At the PBEsol level, V2TaC2 (R-3m, #166) shows a mean atomic volume of 10.9 Å³ per atom.
According to LDA, CdZn3S4 (R3m) (at 3 GPa) has a mean atomic volume of 19.3 Å³ per atom.
At the PBEsol level, PdB (Cmcm, #63) shows a mean atomic volume of 10.1 Å³ per atom.
According to r2SCAN+rVV10, Sc2S2Te (R3m, #160) has a mean atomic volume of 23.6 Å³ per atom.